{"formula": "K2In2B2P4O16(OH)2", "sg": "P-1", "xc": "r²SCAN shifted to the HSE06 gap", "long-wavelength refractive index": 1.59, "high-frequency dielectric constant": 2.54, "refractive index n (λ = 589 nm)": 1.60, "optical anisotropy Δn in the long-wavelength limit": 0.015, "birefringence Δn at 589 nm": 0.015, "ν_d": 79}
{"formula": "CaZn2N2", "sg": "P-3m1", "xc": "r²SCAN shifted to the HSE06 gap", "long-wavelength refractive index": 2.49, "high-frequency dielectric constant": 6.22, "refractive index n (λ = 589 nm)": 2.77, "optical anisotropy Δn in the long-wavelength limit": 0.070, "birefringence Δn at 589 nm": 0.162, "energy at which direct absorption first reaches 1 per micrometre [eV]": 1.93}
{"formula": "Rb3AuSi4", "sg": "Pmmn", "xc": "r²SCAN shifted to the HSE06 gap", "long-wavelength refractive index": 2.91, "high-frequency dielectric constant": 8.45, "refractive index n (λ = 589 nm)": 3.14, "optical anisotropy Δn in the long-wavelength limit": 0.968, "birefringence Δn at 589 nm": 1.037, "energy at which direct absorption first reaches 1 per micrometre [eV]": 1.56}
{"formula": "Rb3AcU2O9", "sg": "P-3m1", "xc": "r²SCAN shifted to the HSE06 gap", "long-wavelength refractive index": 1.97, "high-frequency dielectric constant": 3.90, "refractive index n (λ = 589 nm)": 2.03, "optical anisotropy Δn in the long-wavelength limit": 0.002, "birefringence Δn at 589 nm": 0.003, "ν_d": 25}
{"formula": "TlVCl6", "sg": "R-3", "xc": "r²SCAN+rVV10 shifted to the HSE06 gap", "long-wavelength refractive index": 2.67, "high-frequency dielectric constant": 7.14, "refractive index n (λ = 589 nm)": 3.21, "optical anisotropy Δn in the long-wavelength limit": 0.221, "birefringence Δn at 589 nm": 0.380, "energy at which direct absorption first reaches 1 per micrometre [eV]": 1.77}
{"formula": "K6PbI8", "sg": "Fm-3m", "xc": "r²SCAN+rVV10 shifted to the HSE06 gap", "long-wavelength refractive index": 1.83, "high-frequency dielectric constant": 3.36, "refractive index n (λ = 589 nm)": 1.90, "ν_d": 18, "energy at which direct absorption first reaches 1 per micrometre [eV]": 4.33, "theoretical onset energy in excess of the band gap E_g [eV]": 0.10}
{"formula": "CuMgF4", "sg": "I4/mcm", "xc": "r²SCAN shifted to the HSE06 gap", "long-wavelength refractive index": 1.49, "high-frequency dielectric constant": 2.22, "refractive index n (λ = 589 nm)": 1.50, "optical anisotropy Δn in the long-wavelength limit": 0.044, "birefringence Δn at 589 nm": 0.048, "ν_d": 77}
{"formula": "CaGeF6", "sg": "Fm-3m", "xc": "r²SCAN shifted to the HSE06 gap", "long-wavelength refractive index": 1.35, "high-frequency dielectric constant": 1.81, "refractive index n (λ = 589 nm)": 1.35, "ν_d": 110, "energy at which direct absorption first reaches 1 per micrometre [eV]": 9.55, "theoretical onset energy in excess of the band gap E_g [eV]": 0.73}
{"formula": "CuPt-ordered In2AsP", "sg": "R3m", "xc": "r²SCAN+rVV10 shifted to the HSE06 gap", "long-wavelength refractive index": 3.21, "high-frequency dielectric constant": 10.3, "refractive index n (λ = 589 nm)": 3.61, "optical anisotropy Δn in the long-wavelength limit": 0.012, "birefringence Δn at 589 nm": 0.015, "energy at which direct absorption first reaches 1 per micrometre [eV]": 0.92}
{"formula": "LaGdV2O8", "sg": "I-4m2", "xc": "r²SCAN shifted to the HSE06 gap", "long-wavelength refractive index": 2.03, "high-frequency dielectric constant": 4.10, "refractive index n (λ = 589 nm)": 2.08, "optical anisotropy Δn in the long-wavelength limit": 0.161, "birefringence Δn at 589 nm": 0.175, "ν_d": 28}
{"formula": "WSe6AtCl6", "sg": "P-1", "xc": "r²SCAN+rVV10 shifted to the HSE06 gap", "long-wavelength refractive index": 2.57, "high-frequency dielectric constant": 6.60, "refractive index n (λ = 589 nm)": 3.03, "optical anisotropy Δn in the long-wavelength limit": 0.284, "birefringence Δn at 589 nm": 0.475, "energy at which direct absorption first reaches 1 per micrometre [eV]": 1.33}
{"formula": "RbMnF4", "sg": "P21/c", "xc": "r²SCAN+U shifted to the HSE06 gap", "long-wavelength refractive index": 1.55, "high-frequency dielectric constant": 2.40, "refractive index n (λ = 589 nm)": 1.57, "optical anisotropy Δn in the long-wavelength limit": 0.028, "birefringence Δn at 589 nm": 0.023, "ν_d": 25}
{"formula": "K2SrZrSe4", "sg": "P2/m", "xc": "r²SCAN+rVV10 shifted to the HSE06 gap", "long-wavelength refractive index": 2.41, "high-frequency dielectric constant": 5.81, "refractive index n (λ = 589 nm)": 2.69, "optical anisotropy Δn in the long-wavelength limit": 0.226, "birefringence Δn at 589 nm": 0.372, "energy at which direct absorption first reaches 1 per micrometre [eV]": 1.82}
{"formula": "C13H14Br2", "sg": "P-1", "xc": "r²SCAN+rVV10 shifted to the HSE06 gap", "long-wavelength refractive index": 1.70, "high-frequency dielectric constant": 2.88, "refractive index n (λ = 589 nm)": 1.72, "optical anisotropy Δn in the long-wavelength limit": 0.086, "birefringence Δn at 589 nm": 0.094, "ν_d": 45}
{"formula": "NiSn(BO3)2", "sg": "R-3", "xc": "r²SCAN+U shifted to the HSE06 gap", "long-wavelength refractive index": 1.83, "high-frequency dielectric constant": 3.34, "refractive index n (λ = 589 nm)": 1.85, "optical anisotropy Δn in the long-wavelength limit": 0.085, "birefringence Δn at 589 nm": 0.089, "ν_d": 52}
{"formula": "C6H21Cl3N2", "sg": "P2_1", "xc": "r²SCAN+rVV10 shifted to the HSE06 gap", "long-wavelength refractive index": 1.58, "high-frequency dielectric constant": 2.51, "refractive index n (λ = 589 nm)": 1.60, "optical anisotropy Δn in the long-wavelength limit": 0.058, "birefringence Δn at 589 nm": 0.062, "ν_d": 57}
{"formula": "UGeTe4", "sg": "Cmc2_1", "xc": "r²SCAN+rVV10 shifted to the HSE06 gap", "long-wavelength refractive index": 3.37, "high-frequency dielectric constant": 11.4, "refractive index n (λ = 589 nm)": 4.07, "optical anisotropy Δn in the long-wavelength limit": 0.374, "birefringence Δn at 589 nm": 0.885, "energy at which direct absorption first reaches 1 per micrometre [eV]": 1.31}
{"formula": "Na2Mg2BiP", "sg": "P4mm", "xc": "r²SCAN shifted to the HSE06 gap + SOC", "long-wavelength refractive index": 2.95, "high-frequency dielectric constant": 8.69, "refractive index n (λ = 589 nm)": 3.45, "optical anisotropy Δn in the long-wavelength limit": 0.085, "birefringence Δn at 589 nm": 0.200, "energy at which direct absorption first reaches 1 per micrometre [eV]": 1.15}
{"formula": "Al2MoO4(SeO3)2", "sg": "Pnma", "xc": "r²SCAN shifted to the HSE06 gap", "long-wavelength refractive index": 1.92, "high-frequency dielectric constant": 3.67, "refractive index n (λ = 589 nm)": 1.95, "optical anisotropy Δn in the long-wavelength limit": 0.159, "birefringence Δn at 589 nm": 0.173, "ν_d": 33}
{"formula": "Ra2PrBiO6", "sg": "R-3", "xc": "r²SCAN shifted to the HSE06 gap", "long-wavelength refractive index": 2.05, "high-frequency dielectric constant": 4.20, "refractive index n (λ = 589 nm)": 2.11, "optical anisotropy Δn in the long-wavelength limit": 0.011, "birefringence Δn at 589 nm": 0.012, "ν_d": 24}
{"formula": "K2BiNpO6", "sg": "Fm-3m", "xc": "r²SCAN shifted to the HSE06 gap + SOC", "long-wavelength refractive index": 2.35, "high-frequency dielectric constant": 5.53, "refractive index n (λ = 589 nm)": 2.57, "energy at which direct absorption first reaches 1 per micrometre [eV]": 2.70, "theoretical onset energy in excess of the band gap E_g [eV]": 0.75, "energy at which direct absorption first reaches 10 per micrometre [eV]": 2.89}
{"formula": "RbSb(AsO4)2", "sg": "P-3", "xc": "r²SCAN shifted to the HSE06 gap", "long-wavelength refractive index": 1.69, "high-frequency dielectric constant": 2.85, "refractive index n (λ = 589 nm)": 1.71, "optical anisotropy Δn in the long-wavelength limit": 0.052, "birefringence Δn at 589 nm": 0.057, "ν_d": 41}
{"formula": "KSb(CO3)2", "sg": "C2/c", "xc": "r²SCAN shifted to the HSE06 gap", "long-wavelength refractive index": 1.69, "high-frequency dielectric constant": 2.85, "refractive index n (λ = 589 nm)": 1.72, "optical anisotropy Δn in the long-wavelength limit": 0.104, "birefringence Δn at 589 nm": 0.108, "ν_d": 37}
{"formula": "LuCoO3 perovskite", "sg": "Pnma", "xc": "r²SCAN+U shifted to the HSE06 gap", "long-wavelength refractive index": 2.36, "high-frequency dielectric constant": 5.55, "refractive index n (λ = 589 nm)": 2.47, "optical anisotropy Δn in the long-wavelength limit": 0.047, "birefringence Δn at 589 nm": 0.061, "ν_d": 14}